DFT results

| formula | symmetry | theory | remark | alloy formation enthalpy from the P4mm parent compounds Ba<sub>2</sub>ZrTiO<sub>6</sub> and Sr<sub>2</sub>ZrTiO<sub>6</sub> [meV atom⁻¹] |
|---|---|---|---|---|
| BaSrZrTiO6 | Pmm2 | DFT (PBEsol) | doubtful: the cell and its end members may not have kept one structure | 3.637 |